In4GaP5 (R3m) by GGA-PBEsol => formation energy -0.22 eV per atom
Hf2NbN3 (Immm) by GGA-PBEsol => formation energy -1.75 eV per atom
Hf2ZrS4TeSe (Cm) by PBE+D3(BJ) => formation energy -1.47 eV per atom
In2Ga3AlSb3As3 (No. 8) by r2SCAN+rVV10 (remark: doubtful: it includes the strain energy of another functional's geometry) => formation energy -0.28 eV per atom